WC run on fcc Pb finished: average DOS within approximately ±0.2 eV of the Fermi level = 0.493 states/eV per atom, average band velocity magnitude at EF = 14.23 10⁵ m/s
PBEsol run on Zn2STe (R3m), +0.75% biaxial strain in the (0001) plane finished: theoretical minimum direct band gap = 0.280 eV